Computed values

Formula & Space group & Case & Method & Remark & Result \\
\hline
La5Ti4O15 & P21/c & - & r2SCAN+U & - & elastic constant (C46) 6.5 GPa \\
La2IrS5 & Pbam & - & r²SCAN & - & mean Bader basin volume (La) 19.7 Å³; mean Bader basin volume (Ir) 16.5 Å³; mean Bader basin volume (S) 23.1 Å³ \\
Rb2S & Pnma & - & r2SCAN+rVV10 & - & mean Bader charge (Rb) 0.76 e; mean Bader charge (S) -1.52 e \\
CsPuBr2Cl6 & P-1 & - & r2SCAN+rVV10 & - & volume 31.1 Å³/atom \\
K₃TlCe₂S₆ & C2/m & - & HSE & - & calculated band gap 1.19 eV \\
SrZn2SnGe & I4mm & - & r²SCAN & - & states at Fermi level with spin-orbit coupling 0.21 per eV per atom \\
Ba6Ir5O16 & Cmce & - & HSE & - & calculated band gap 0.36 eV \\
ScAlSn & Cmcm & - & r²SCAN & - & electrons per atom (filled shells, Sc 3d) 1.9; band centre from the Fermi level (filled shells, Sc 3d) -1.80 eV; electrons per atom (filled shells, Al 3p) 2.2; band centre from the Fermi level (filled shells, Al 3p) -3.80 eV; electrons per atom (filled shells, Sn 5s) 1.3; band centre from the Fermi level (filled shells, Sn 5s) -7.66 eV \\
CrPd₅Sb & P4/mmm & - & r²SCAN & - & largest spin moment within a sphere 3.53 μB \\
C₁₁H₁₁ClN₂O & P2₁ & - & r2SCAN+rVV10 & - & nearest neighbours (H–N) 1.01 Å; nearest neighbours (C–H) 1.08 Å; nearest neighbours (C–O) 1.27 Å; nearest neighbours (C–N) 1.34 Å; nearest neighbours (C–C) 1.39 Å; nearest neighbours (C–Cl) 1.73 Å \\
NiPd₂Pt₂ & I4/mmm & - & r²SCAN & - & absorption of a small sphere in water (400 to 700 nm) 14 μm²/μm³; absorption of a small sphere in water (700 to 1350 nm) 2.5 μm²/μm³ \\
Ba₃ScNp₂O₉ & Cm & - & r²SCAN & - & mean electron effective mass 17.00 m_e \\
CaMgSe₂ & R3m & - & r²SCAN & - & electron mass (in the ab plane) 0.68 m_e; electron mass (along c) 2.5 m_e \\
PaP₂O₆F₂ & P-3m1 & - & r2SCAN+rVV10 & - & other spins edge below the valence band top 3.64 eV; other spins edge above the conduction band bottom 0.31 eV \\
Rb₂RuCl₅F & I4mm & - & HSE & - & calculated least direct gap 2.09 eV \\
KPr₂TaO₆ & C2/m & - & r²SCAN & - & mean Bader basin volume (K) 17.9 Å³; mean Bader basin volume (Pr) 17.3 Å³; mean Bader basin volume (Ta) 10.6 Å³; mean Bader basin volume (O) 15.3 Å³ \\
Ti₆WRu₅ & Immm & - & r²SCAN & - & unscreened plasma energy of free electrons 4.98 eV; least unscreened plasma energy over polarisations 4.87 eV; lowest plasmon 11.20 eV; sunlight absorbed by an opaque piece 41 %; daylight through a 10 nm film 10 %; width of hyperbolic range 0.00 eV \\
MoCrSi₄ & C2/m & - & r²SCAN & - & mean Bader basin volume (Mo) 14.1 Å³; mean Bader basin volume (Cr) 10.3 Å³; mean Bader basin volume (Si) 12.7 Å³ \\
Zr₆AgO & P-1 & - & r²SCAN & - & resistivity times mean free path along worst axis 28.6 ×10⁻¹⁶ Ω m² \\
Mn3C2 & Pnma & - & r²SCAN & - & formation energy 0.02 eV/atom \\
Cs₂SrAs₂O₇ & C2/c & - & r2SCAN shifted to the HSE06 gap & - & refractive index at long wavelengths 1.67; electronic permittivity 2.79; refractive index at 589 nm 1.69; birefringence at long wavelengths 0.038; birefringence at 589 nm 0.040; Abbe number 55 \\
Cs₂EuI₂Cl₂ & I4/mmm & - & r2SCAN+rVV10 & - & net magnetic moment 1.00 μB/atom \\
Sc₄IrPd₂Sn & R-3m & 119Sn nuclear gamma resonance (NGR) spectrum & r²SCAN & - & isomer shift against CaSnO3 or SnO2 (Sn) 1.83 mm/s; quadrupole splitting (Sn) 0.23 mm/s; field gradient Vzz (Sn) -2.81 ×10²¹ V/m²; field gradient's asymmetry (Sn) 0.00 \\
CsPbTbCl₆ & P312 & - & r2SCAN+rVV10 & 4f levels left out & energy above hull 62 meV/atom; density 3.59 g/cm³; formation energy with spin-orbit coupling -2.169 eV/atom \\